Calculated properties

r²SCAN run on tetragonal GaIn2P3 (space group I-4m2), external pressure of 2 GPa finished: calculated band gap = 1.37 eV
r²SCAN run on tetragonal Ga2LiNaSe4 (space group I-4) finished: static k value = 8.2